Relaxed structures from a DFT study of Zr on Si's site near the interface of Hf0.5Zr0.5O2/SiO2 on Si(001)

They can include metastable forms and reference structures, such as a clean host or a free molecule. Learned potentials proposed many of the starting structures, and made any amorphous part.

A periodic cell (H4Hf17O130Si121Zr17, charge -1, net moment 1 μB), relaxed in r2SCAN:
289
Lattice="10.8885 0 0 0 10.8885 0 1.0861 -0.355 38.0228" pbc="T T T"
O 2.853 2.758 0.152
Si 4.041 3.873 0.291
Si 1.588 1.762 0.427
Si 2.007 7.085 0.408
Si 7.294 7.075 0.45
Si 4.114 9.427 0.444
Si 9.502 9.399 0.478
Si 7.518 1.815 0.611
Si 9.188 3.604 0.629
Si 2.831 0.089 1.638
Si 0.259 8.17 1.637
Si 5.681 2.818 1.672
Si 3.047 5.493 1.733
Si 5.696 8.252 1.735
Si 8.345 5.461 1.785
Si 8.438 0.073 1.872
Si 0.109 2.792 1.877
Si 4.275 1.418 3.004
Si 1.573 4.19 3.093
Si 4.384 6.847 3.12
Si 9.799 6.819 3.063
Si 1.556 9.574 3.051
Si 7.008 9.604 3.146
Si 6.946 4.171 3.151
Si 9.799 1.356 3.266
Si 5.607 0.074 4.442
Si 2.936 2.776 4.402
Si 2.951 8.226 4.402
Si 8.413 8.196 4.422
Si 0.275 -0.012 4.537
Si 8.356 2.779 4.465
Si 0.234 5.512 4.482
Si 5.661 5.511 4.546
Si 1.623 1.412 5.828
Si 6.993 1.416 5.804
Si 4.267 4.12 5.819
Si 9.743 4.131 5.82
Si 1.597 6.883 5.801
Si 7.065 6.866 5.845
Si 9.75 9.534 5.833
Si 4.285 9.577 5.815
Si 8.371 0.04 7.131
Si 2.954 0.052 7.199
Si 0.223 2.761 7.161
Si 5.647 2.77 7.159
Si 2.927 5.506 7.152
Si 8.403 5.486 7.199
Si 0.227 8.19 7.183
Si 5.672 8.225 7.168
Si 4.327 1.416 8.549
Si 9.725 1.394 8.503
Si 7.008 4.115 8.527
Si 1.575 4.151 8.513
Si 4.304 6.841 8.519
Si 1.577 9.559 8.533
Si 7.041 9.585 8.526
Si 9.76 6.845 8.562
Si 11.06 0.009 9.852
Si 5.705 0.057 9.887
Si 8.356 2.737 9.872
Si 2.964 2.818 9.853
Si 5.657 5.478 9.883
Si 11.109 5.474 9.903
Si 2.961 8.209 9.878
Si 8.381 8.214 9.893
Si 1.572 1.411 11.09
Si 9.694 4.112 11.215
Si 1.594 6.849 11.239
Si 7.002 6.848 11.238
Si 4.366 9.563 11.216
Si 7.038 1.388 11.308
Si 4.326 4.133 11.293
Si 9.713 9.568 11.292
Si 2.975 0.112 12.412
Si 11.07 2.681 12.447
Si 2.973 5.54 12.622
Si 8.348 5.488 12.586
Si 5.691 8.21 12.644
Si 11.117 8.201 12.596
Si 8.337 -0.011 12.717
Si 5.686 2.756 12.673
Si 1.538 4.064 13.728
Si 1.678 9.634 13.762
Si 4.287 1.335 13.944
Si 9.796 1.351 13.947
Si 9.74 6.838 13.948
Si 7.023 4.148 14.044
Si 4.263 6.945 14.06
Si 7.009 9.507 14.173
Si 2.632 2.535 15.077
Si 10.946 5.206 15.087
Si 0.568 0.207 15.182
Si 8.738 2.995 15.203
Si 3.287 8.795 15.233
Si 5.856 5.79 15.325
Si 5.098 10.424 15.256
Si 8.244 7.868 15.47
O 1.576 1.413 15.635
O 9.854 4.108 15.707
O 7.063 6.789 15.793
H 0.851 5.836 16.166
O 3.075 3.342 16.42
O 8.178 2.217 16.532
O 11.209 10.269 16.587
H 5.37 -0.029 16.657
O 5.11 5.43 16.733
O 2.494 8.659 16.701
O 8.919 8.126 16.958
Si 1.293 9.374 17.55
O 6.478 3.583 17.918
Si 7.859 2.743 18.027
Si 2.595 3.392 17.963
O 10.034 5.931 17.984
O 1.069 3.985 18.073
Si 5.306 4.675 18.137
Si 9.79 7.522 18.196
O 11.229 8.261 18.242
O 9.227 3.492 18.525
O 2.682 1.911 18.584
Si 10.507 4.515 18.638
O 3.822 4.228 18.652
O 1.984 10.267 18.712
O 7.444 1.531 18.987
O 5.924 5.607 19.311
Si 2.082 0.769 19.54
O 8.997 7.744 19.625
O 0.577 1.276 19.907
O 6.657 10.093 19.978
O 10.749 4.779 20.209
Si 7.534 0.558 20.261
O 9.131 0.257 20.42
Si 6.38 5.219 20.819
O 2.95 0.596 20.888
Si 10.386 1.03 21.057
O 7.834 4.577 21.075
Si 9.206 8.011 21.216
Hf 6.002 8.819 21.315
O 5.303 4.165 21.461
O 6.369 6.688 21.526
O 10.401 8.963 21.535
O 7.1 1.213 21.663
O 3.277 5.752 21.7
Zr 9.737 4.481 21.82
O 10.028 2.417 21.889
O 4.151 8.238 21.918
O 7.871 8.607 22.038
O 9.347 6.617 22.091
O 2.868 3.143 22.19
Si 3.912 4.36 22.23
O 1.556 7.671 22.17
O 11.017 0.282 22.353
Si 3.027 7.178 22.403
O 5.418 10.279 22.584
Hf 3.165 1.045 22.806
Zr 0.687 9.222 23.127
O 11.313 4.798 23.161
O 2.575 9.968 23.286
Zr 7.594 6.646 23.361
Hf 6.599 0.855 23.556
O 4.926 1.953 23.579
O 1.595 1.813 23.753
O 3.857 4.582 23.891
O 6.469 5.014 23.854
Hf 10.436 1.548 23.961
O 8.419 1.977 24.02
O 8.866 4.873 23.952
O 3.345 7.19 24.075
O 5.883 7.613 24.089
Zr 4.438 9.202 24.147
Hf 1.856 3.822 24.202
O 11.479 7.823 24.697
Zr 10.435 6.014 24.777
O 8.733 7.462 24.83
O 10.622 10.632 24.77
O 6.254 10.15 24.907
Hf 5.045 5.928 25.029
O 3.723 0.328 25.062
Zr 7.517 3.614 25.064
O 10.987 3.081 25.281
O 1.4 5.47 25.495
O 6.588 1.678 25.567
Zr 4.532 2.207 25.751
O 2.688 3.018 25.947
O 5.59 4.03 25.985
Hf 2.158 7.314 26.043
O 3.718 8.757 26.065
O 6.707 6.271 26.363
O 3.77 6.033 26.558
O 8.616 9.747 26.568
O 9.779 5.976 26.654
Hf 8.295 7.586 26.833
Hf 10.517 10.439 26.816
Zr 6.802 10.634 26.8
O 1.449 0.784 26.903
O 1.259 9.117 26.895
Zr 3.027 10.477 26.935
O 7.994 3.74 26.972
O 9.923 1.468 27.092
Hf 0.916 2.72 27.186
O 4.737 0.856 27.385
O 6.525 8.785 27.631
Zr 6.487 4.914 27.949
O 1.891 6.863 28.076
O 9.947 7.912 28.085
O 7.289 1.117 28.24
O 10.385 3.91 28.258
O 2.226 3.75 28.382
Hf 8.872 2.493 28.454
O 4.882 3.661 28.518
Zr 3.351 5.457 28.556
O 8.012 6.172 28.612
Hf 9.942 5.846 28.809
O 5.201 6.399 28.92
O 2.786 9.681 28.909
O 10.594 10.324 28.909
Zr 0.828 8.502 29.005
Zr 5.594 1.853 29.25
O 0.891 1.85 29.423
O 7.285 3.446 29.473
Hf 5.772 8.325 29.467
O 5.396 10.455 29.73
O 3.703 1.473 29.937
O 11.079 6.911 30.158
Hf 2.335 2.943 30.268
O 9.238 1.856 30.35
O 2.87 5.079 30.447
O 7.351 8.185 30.502
Zr 10.88 0.461 30.647
Hf 3.571 10.334 30.579
O 9.537 4.65 30.805
O 0.955 9.346 30.911
O 4.398 8.453 30.966
O 5.834 2.459 31.32
Zr 7.91 3.201 31.489
O 1.958 0.832 31.683
O 1.032 3.642 31.73
Si 10.567 4.483 32.028
O 3.493 3.334 32.134
O 7.059 4.908 32.147
Si 7.71 8.343 32.07
Hf 11.193 7.835 32.158
O 9.85 0.077 32.347
O 2.392 7.191 32.338
O 9.192 7.81 32.262
O 7.454 9.882 32.497
Si 4.821 2.558 32.593
Zr 2.515 5.149 32.566
O 11.227 5.789 32.699
O 7.774 1.66 32.752
O 3.207 9.815 32.782
O 6.508 7.516 32.894
Si 8.399 0.208 33.036
O 4.256 1.086 32.994
O 4.678 5.904 32.975
Hf 4.059 7.938 33.021
Si 2.738 0.45 33.081
O 9.744 3.588 33.149
Si 6.314 5.86 33.185
O 11.283 8.919 33.791
O 5.438 3.291 33.915
O 1.916 0.798 34.399
O 2.447 5.213 34.534
O 8.344 0.042 34.682
O 6.984 5.634 34.652
Si 9.971 3.467 34.813
O 3.469 7.611 34.895
O 11.512 2.928 35.141
O 8.871 7.455 35.157
O 3.502 2.544 35.403
O 8.811 2.5 35.352
O 9.547 4.932 35.352
Si 1.96 1.988 35.522
Si 5.133 2.789 35.456
Si 8.307 6.005 35.54
Si 2.469 6.482 35.543
Zr 10.562 8.457 35.517
O 6.231 1.562 35.599
Si 7.843 1.237 35.675
O 11.864 7.059 35.789
O 5.46 3.795 36.698
O 1.866 1.333 36.996
O 2.88 5.936 37.02
O 7.837 6.002 37.1
O 11.004 9.677 37.062
O 8.181 0.79 37.182
H 5.82 9.646 37.24
H 10.752 3.632 37.305
O 4.116 7.932 38.001
O 9.501 7.857 37.996

A periodic cell (H4Hf17O130Si121Zr17), relaxed in r2SCAN:
289
Lattice="10.8885 0 0 0 10.8885 0 1.0861 -0.355 38.0228" pbc="T T T"
O 2.848 2.764 0.157
Si 4.037 3.879 0.279
Si 1.582 1.768 0.416
Si 2 7.09 0.394
Si 7.287 7.079 0.438
Si 4.108 9.434 0.426
Si 9.497 9.406 0.464
Si 7.515 1.82 0.594
Si 9.185 3.613 0.611
Si 2.828 0.095 1.625
Si 0.254 8.177 1.625
Si 5.678 2.823 1.66
Si 3.041 5.5 1.721
Si 5.688 8.258 1.721
Si 8.342 5.466 1.774
Si 8.434 0.081 1.86
Si 0.102 2.801 1.865
Si 4.272 1.423 2.991
Si 1.552 9.58 3.038
Si 1.568 4.198 3.079
Si 6.944 4.175 3.139
Si 9.794 6.826 3.05
Si 4.378 6.854 3.106
Si 7.001 9.611 3.13
Si 9.794 1.365 3.253
Si 5.603 0.079 4.434
Si 2.932 2.782 4.393
Si 2.947 8.232 4.396
Si 8.406 8.204 4.413
Si 0.269 -0.004 4.528
Si 8.353 2.785 4.463
Si 0.23 5.52 4.473
Si 5.658 5.516 4.535
Si 1.617 1.419 5.819
Si 6.987 1.421 5.798
Si 4.262 4.128 5.809
Si 9.741 4.14 5.814
Si 1.59 6.889 5.794
Si 7.059 6.872 5.836
Si 9.744 9.543 5.824
Si 4.282 9.584 5.808
Si 8.366 0.047 7.133
Si 2.949 0.06 7.197
Si 0.22 2.769 7.162
Si 5.641 2.779 7.158
Si 2.923 5.513 7.152
Si 8.398 5.495 7.198
Si 0.22 8.199 7.181
Si 5.668 8.232 7.169
Si 4.322 1.423 8.547
Si 9.722 1.4 8.504
Si 7.004 4.123 8.526
Si 1.572 4.158 8.514
Si 4.3 6.847 8.519
Si 1.571 9.568 8.531
Si 7.036 9.592 8.527
Si 9.755 6.853 8.562
Si 11.057 0.016 9.861
Si 5.7 0.066 9.893
Si 8.351 2.744 9.878
Si 2.961 2.825 9.862
Si 5.653 5.485 9.89
Si 11.105 5.482 9.909
Si 2.954 8.217 9.883
Si 8.377 8.221 9.902
Si 1.568 1.418 11.098
Si 9.69 4.12 11.22
Si 1.589 6.857 11.246
Si 6.998 6.855 11.247
Si 4.359 9.573 11.22
Si 7.033 1.396 11.315
Si 4.323 4.141 11.301
Si 9.71 9.575 11.3
Si 2.972 0.12 12.426
Si 11.066 2.691 12.46
Si 2.968 5.549 12.632
Si 8.345 5.496 12.601
Si 11.114 8.208 12.608
Si 8.332 -0.002 12.728
Si 5.682 2.763 12.687
Si 5.686 8.22 12.655
Si 1.535 4.073 13.74
Si 1.675 9.641 13.773
Si 4.286 1.341 13.958
Si 9.792 1.358 13.958
Si 9.737 6.846 13.96
Si 7.019 4.155 14.058
Si 4.26 6.953 14.069
Si 7.004 9.517 14.185
Si 2.63 2.544 15.09
Si 10.945 5.215 15.103
Si 0.563 0.214 15.195
Si 8.734 3 15.219
Si 3.283 8.8 15.247
Si 5.85 5.798 15.338
Si 5.096 10.431 15.274
Si 8.241 7.878 15.483
O 1.572 1.421 15.641
O 9.852 4.115 15.711
O 7.059 6.798 15.797
H 0.853 5.845 16.178
O 3.072 3.355 16.427
O 8.178 2.219 16.543
O 11.205 10.272 16.593
H 5.368 -0.021 16.674
O 5.098 5.445 16.74
O 2.487 8.662 16.708
O 8.916 8.137 16.965
Si 1.288 9.379 17.561
O 6.475 3.597 17.906
Si 7.853 2.755 18.037
Si 2.591 3.404 17.972
O 10.028 5.94 17.983
O 1.064 3.995 18.074
Si 5.302 4.685 18.143
Si 9.784 7.53 18.205
O 11.224 8.267 18.25
O 9.222 3.504 18.529
O 2.678 1.92 18.585
Si 10.503 4.526 18.643
O 3.819 4.237 18.659
O 1.983 10.275 18.714
O 7.429 1.55 18.999
O 5.926 5.616 19.312
Si 2.077 0.778 19.542
O 8.99 7.752 19.63
O 0.571 1.284 19.905
O 6.65 10.107 19.984
O 10.749 4.793 20.211
Si 7.525 0.573 20.27
O 9.123 0.272 20.425
Si 6.379 5.231 20.822
O 2.945 0.603 20.888
Si 10.382 1.04 21.058
O 7.833 4.59 21.078
Si 9.203 8.023 21.22
Hf 6.001 8.832 21.32
O 5.301 4.176 21.459
O 6.368 6.702 21.525
O 10.399 8.976 21.533
O 7.09 1.225 21.672
O 3.274 5.764 21.69
Zr 9.736 4.491 21.821
O 10.025 2.427 21.892
O 4.151 8.249 21.924
O 7.869 8.62 22.044
O 9.346 6.629 22.094
O 2.867 3.15 22.186
Si 3.907 4.371 22.222
O 1.555 7.683 22.167
O 11.018 0.292 22.351
Si 3.024 7.186 22.399
O 5.401 10.298 22.592
Hf 3.161 1.051 22.802
Zr 0.685 9.23 23.126
O 11.314 4.806 23.161
O 2.574 9.977 23.294
Zr 7.595 6.656 23.36
Hf 6.589 0.867 23.563
O 4.909 1.962 23.601
O 1.596 1.82 23.751
O 6.472 5.023 23.847
O 3.851 4.598 23.881
O 8.868 4.88 23.95
Hf 10.435 1.555 23.96
O 8.415 1.984 24.023
O 3.343 7.197 24.073
O 5.881 7.622 24.09
Zr 4.437 9.204 24.146
Hf 1.856 3.829 24.198
O 11.48 7.826 24.695
Zr 10.436 6.019 24.776
O 8.734 7.466 24.832
O 10.62 10.636 24.767
O 6.252 10.156 24.907
Hf 5.043 5.932 25.019
O 3.719 0.334 25.082
Zr 7.524 3.624 25.06
O 10.99 3.084 25.281
O 1.401 5.47 25.497
O 6.587 1.681 25.575
Zr 4.545 2.216 25.774
O 2.701 3.014 25.937
O 5.591 4.03 25.964
Hf 2.159 7.314 26.038
O 3.714 8.763 26.063
O 6.71 6.265 26.358
O 3.774 6.034 26.552
O 8.62 9.744 26.565
O 9.776 5.973 26.653
Hf 8.296 7.58 26.834
Hf 10.52 10.442 26.813
Zr 6.819 10.63 26.797
O 1.452 0.783 26.896
O 1.261 9.117 26.892
Zr 3.021 10.47 26.94
O 7.992 3.739 26.971
O 9.922 1.468 27.089
Hf 0.915 2.719 27.184
O 4.713 0.867 27.387
O 6.521 8.785 27.624
Zr 6.489 4.914 27.946
O 1.895 6.865 28.072
O 9.946 7.908 28.085
O 7.281 1.115 28.239
O 10.384 3.907 28.256
O 2.231 3.745 28.374
Hf 8.871 2.492 28.453
O 4.892 3.632 28.481
Zr 3.345 5.457 28.548
O 8.01 6.17 28.611
Hf 9.941 5.842 28.81
O 5.2 6.39 28.917
O 2.787 9.682 28.907
O 10.594 10.322 28.902
Zr 11.714 8.5 29.002
Zr 5.596 1.851 29.263
O 0.892 1.848 29.415
O 7.283 3.444 29.474
Hf 5.769 8.321 29.462
O 5.394 10.454 29.723
O 3.705 1.474 29.946
O 11.083 6.906 30.154
O 9.238 1.856 30.347
Hf 2.333 2.94 30.267
O 2.877 5.071 30.439
O 7.349 8.184 30.495
Zr 10.879 0.459 30.643
Hf 3.572 10.333 30.579
O 9.535 4.653 30.798
O 0.954 9.345 30.904
O 4.399 8.452 30.961
O 5.832 2.46 31.321
Zr 7.911 3.202 31.489
O 1.953 0.831 31.68
O 1.029 3.645 31.722
Si 10.565 4.486 32.022
O 3.486 3.331 32.135
O 7.056 4.908 32.143
Hf 11.191 7.832 32.15
Si 7.708 8.342 32.063
O 9.847 0.074 32.341
O 2.391 7.19 32.33
O 9.191 7.811 32.257
O 7.449 9.882 32.489
Si 4.815 2.557 32.592
Zr 2.513 5.15 32.56
O 7.773 1.66 32.749
O 11.225 5.79 32.696
O 3.205 9.813 32.776
O 6.505 7.516 32.887
Si 8.396 0.206 33.028
O 4.253 1.084 32.993
O 4.675 5.903 32.973
Hf 4.058 7.937 33.016
Si 2.734 0.449 33.077
O 9.741 3.588 33.14
Si 6.311 5.861 33.179
O 11.289 8.923 33.78
O 5.436 3.292 33.911
O 1.913 0.796 34.396
O 2.438 5.213 34.529
O 6.982 5.635 34.646
O 8.342 0.04 34.675
Si 9.967 3.468 34.803
O 3.464 7.613 34.89
O 11.507 2.929 35.134
O 8.871 7.458 35.153
O 8.809 2.501 35.347
O 9.546 4.932 35.345
O 3.499 2.544 35.403
Si 5.13 2.789 35.448
Si 1.955 1.99 35.512
Si 8.306 6.006 35.529
Si 2.46 6.485 35.533
Zr 10.56 8.466 35.5
O 6.228 1.563 35.596
Si 7.84 1.238 35.663
O 11.858 7.067 35.788
O 5.456 3.796 36.692
O 1.859 1.339 36.99
O 2.873 5.937 37.013
O 7.835 6.003 37.092
O 10.996 9.685 37.052
O 8.178 0.791 37.172
H 5.815 9.652 37.223
H 10.757 3.642 37.292
O 4.108 7.938 37.994
O 9.493 7.864 38

A periodic cell (H4Hf17O130Si121Zr17), relaxed in HSE06:
289
Lattice="10.8885 0 0 0 10.8885 0 1.0861 -0.355 38.0228" pbc="T T T"
O 8.407 8.189 0.023
O 3.019 8.289 0
O 2.851 2.742 0.185
Si 4.038 3.855 0.296
Si 1.588 1.744 0.43
Si 2.004 7.077 0.399
Si 7.282 7.056 0.459
Si 4.11 9.421 0.452
Si 9.493 9.378 0.481
Si 7.511 1.802 0.611
Si 9.177 3.589 0.642
Si 2.827 0.079 1.647
Si 0.256 8.155 1.638
Si 5.676 2.802 1.678
Si 3.038 5.48 1.727
Si 5.684 8.236 1.741
Si 8.335 5.443 1.796
Si 8.431 0.059 1.869
Si 0.102 2.776 1.877
Si 4.271 1.405 3.008
Si 1.566 4.179 3.086
Si 4.373 6.83 3.118
Si 9.793 6.806 3.06
Si 1.55 9.559 3.051
Si 7 9.592 3.142
Si 6.939 4.154 3.155
Si 9.792 1.342 3.261
Si 5.603 0.06 4.443
Si 2.929 2.766 4.401
Si 2.945 8.212 4.404
Si 8.406 8.184 4.419
Si 0.267 -0.025 4.536
Si 8.353 2.764 4.468
Si 0.228 5.499 4.479
Si 5.653 5.496 4.546
Si 1.615 1.401 5.822
Si 6.986 1.402 5.803
Si 4.259 4.11 5.817
Si 9.739 4.121 5.817
Si 1.588 6.87 5.798
Si 7.058 6.854 5.84
Si 9.742 9.524 5.83
Si 4.28 9.565 5.812
Si 8.366 0.029 7.134
Si 2.948 0.043 7.197
Si 0.218 2.751 7.163
Si 5.64 2.76 7.16
Si 2.92 5.497 7.154
Si 8.397 5.476 7.198
Si 0.219 8.18 7.183
Si 5.667 8.214 7.17
Si 4.321 1.406 8.547
Si 9.72 1.384 8.502
Si 1.569 4.141 8.512
Si 7.003 4.105 8.524
Si 4.299 6.831 8.518
Si 1.57 9.551 8.528
Si 7.035 9.575 8.525
Si 9.754 6.835 8.56
Si 5.7 0.049 9.889
Si 11.056 0 9.853
Si 8.35 2.729 9.874
Si 2.96 2.81 9.856
Si 5.652 5.468 9.883
Si 11.105 5.466 9.905
Si 2.955 8.203 9.879
Si 8.376 8.205 9.896
Si 1.566 1.402 11.088
Si 9.69 4.106 11.212
Si 1.59 6.843 11.238
Si 6.995 6.84 11.236
Si 4.36 9.558 11.216
Si 7.031 1.38 11.308
Si 4.321 4.128 11.292
Si 9.709 9.56 11.29
Si 2.972 0.108 12.414
Si 11.064 2.675 12.447
Si 2.97 5.538 12.622
Si 8.343 5.484 12.586
Si 5.687 8.203 12.646
Si 11.113 8.194 12.595
Si 8.332 -0.019 12.716
Si 5.68 2.75 12.674
Si 1.534 4.061 13.72
Si 1.676 9.627 13.756
Si 4.283 1.33 13.944
Si 9.789 1.343 13.943
Si 9.734 6.835 13.944
Si 7.018 4.144 14.038
Si 4.262 6.94 14.062
Si 7.007 9.499 14.17
Si 2.626 2.535 15.075
Si 10.937 5.199 15.077
Si 0.565 0.202 15.173
Si 8.728 2.987 15.198
Si 3.287 8.793 15.227
Si 5.099 10.418 15.247
Si 5.858 5.786 15.327
Si 8.245 7.865 15.475
O 1.569 1.412 15.608
O 9.843 4.102 15.676
O 7.063 6.787 15.776
H 0.836 5.821 16.163
O 3.05 3.345 16.417
O 8.172 2.216 16.527
H 5.374 -0.041 16.648
O 11.215 10.269 16.573
O 5.123 5.422 16.733
O 2.5 8.671 16.692
O 8.918 8.119 16.959
Si 1.298 9.382 17.543
O 6.473 3.568 17.914
Si 7.859 2.742 18.023
Si 2.585 3.402 17.963
O 10.045 5.944 17.995
O 1.067 4.005 18.083
Si 5.311 4.665 18.138
Si 9.797 7.532 18.201
O 11.234 8.271 18.228
O 9.22 3.509 18.501
O 2.661 1.923 18.581
O 3.823 4.227 18.639
Si 10.501 4.523 18.646
O 1.984 10.279 18.7
O 7.463 1.533 18.991
O 5.932 5.588 19.313
Si 2.069 0.777 19.535
O 9.021 7.765 19.633
O 11.451 1.266 19.906
O 6.653 10.105 19.987
O 10.719 4.763 20.219
Si 7.529 0.568 20.272
O 9.121 0.265 20.453
Si 6.372 5.219 20.829
O 2.938 0.613 20.88
Si 10.384 1.034 21.069
O 7.82 4.577 21.106
Si 9.204 8.009 21.23
Hf 6 8.822 21.314
O 5.284 4.182 21.469
O 6.36 6.691 21.524
O 10.381 8.962 21.595
O 7.078 1.225 21.666
O 3.261 5.776 21.704
Zr 9.722 4.483 21.833
O 10.029 2.421 21.902
O 4.157 8.252 21.929
O 7.861 8.592 22.038
O 9.33 6.608 22.09
O 2.857 3.167 22.2
Si 3.895 4.385 22.232
O 1.564 7.709 22.175
O 11.03 0.291 22.357
Si 3.026 7.202 22.408
O 5.43 10.273 22.605
Hf 3.14 1.059 22.795
Zr 0.697 9.239 23.142
O 11.284 4.8 23.174
O 2.59 9.983 23.297
Zr 7.584 6.649 23.358
Hf 6.585 0.869 23.558
O 4.891 1.943 23.596
O 1.587 1.834 23.747
O 3.845 4.609 23.887
O 6.47 5.028 23.864
Hf 10.434 1.564 23.963
O 8.409 1.997 24.03
O 8.855 4.886 23.961
O 3.346 7.214 24.078
O 5.881 7.619 24.096
Hf 1.848 3.839 24.209
Zr 4.444 9.209 24.152
O 11.47 7.834 24.694
Zr 10.425 6.031 24.771
O 8.722 7.453 24.824
O 10.625 10.647 24.77
O 6.236 10.172 24.926
Hf 5.042 5.932 25.034
O 3.711 0.338 25.098
Zr 7.51 3.63 25.067
O 10.999 3.077 25.292
O 1.385 5.487 25.486
O 6.574 1.696 25.558
Zr 4.538 2.206 25.756
O 2.704 3.015 25.932
O 5.584 4.027 25.974
Hf 2.156 7.322 26.04
O 3.705 8.778 26.058
O 6.701 6.268 26.374
O 3.76 6.043 26.555
O 9.777 5.987 26.645
O 8.617 9.757 26.562
Zr 6.825 -0.251 26.799
Hf 8.296 7.583 26.829
Hf 10.525 10.449 26.814
O 1.457 0.782 26.904
O 1.265 9.125 26.898
Zr 3.021 10.477 26.944
O 7.979 3.748 26.97
O 9.931 1.472 27.1
Hf 0.923 2.719 27.195
O 4.705 0.892 27.381
O 6.532 8.805 27.625
Zr 6.492 4.922 27.951
O 1.907 6.881 28.078
O 9.955 7.914 28.074
O 7.265 1.135 28.226
O 10.383 3.913 28.252
Hf 8.867 2.501 28.448
O 2.238 3.762 28.374
O 4.906 3.66 28.512
Zr 3.351 5.471 28.55
O 8.016 6.175 28.602
Hf 9.947 5.854 28.796
O 5.199 6.403 28.908
O 2.787 9.695 28.907
O 10.606 10.325 28.901
Zr 0.828 8.509 28.996
Zr 5.595 1.87 29.259
O 0.907 1.857 29.425
O 7.291 3.451 29.478
Hf 5.777 8.334 29.461
O 5.393 10.462 29.704
O 3.721 1.489 29.951
O 11.081 6.921 30.14
O 9.244 1.855 30.331
Hf 2.347 2.957 30.266
O 2.879 5.083 30.432
O 7.356 8.204 30.495
Zr 10.885 0.465 30.631
Hf 3.582 10.347 30.575
O 9.551 4.635 30.821
O 0.947 9.349 30.891
O 4.414 8.473 30.962
O 5.85 2.458 31.322
Zr 7.924 3.207 31.482
O 1.958 0.827 31.676
O 1.059 3.657 31.733
Si 10.589 4.482 32.037
O 3.514 3.358 32.12
Hf 11.202 7.837 32.141
Si 7.726 8.354 32.058
O 7.073 4.895 32.161
O 9.204 7.818 32.25
O 9.863 0.086 32.324
O 2.412 7.195 32.327
O 7.474 9.891 32.492
Si 4.827 2.567 32.587
Zr 2.533 5.165 32.553
O 7.806 1.672 32.734
O 11.252 5.797 32.683
O 3.222 9.825 32.772
O 6.531 7.52 32.881
Si 8.419 0.219 33.021
O 4.249 1.1 32.981
O 4.702 5.92 32.969
Hf 4.076 7.945 33.014
Si 2.74 0.454 33.073
O 9.784 3.592 33.167
Si 6.336 5.869 33.182
O 11.289 8.91 33.781
O 5.434 3.284 33.92
O 1.923 0.8 34.393
O 2.469 5.227 34.513
O 7.005 5.653 34.649
O 8.36 0.054 34.666
Si 9.993 3.465 34.826
O 3.497 7.619 34.889
O 11.529 2.924 35.171
O 8.906 7.447 35.184
O 3.513 2.523 35.42
O 8.835 2.495 35.357
O 9.556 4.923 35.371
Si 1.971 1.974 35.528
Si 5.14 2.773 35.455
Si 8.322 6.002 35.548
Si 2.497 6.489 35.528
Zr 10.592 8.445 35.501
O 6.249 1.56 35.59
Si 7.86 1.239 35.666
O 11.898 7.07 35.782
O 5.46 3.766 36.711
O 1.881 1.307 36.998
O 2.899 5.94 37.008
O 7.838 5.997 37.104
O 10.985 9.645 37.064
O 8.183 0.795 37.177
H 10.736 3.619 37.32
H 5.816 9.64 37.252
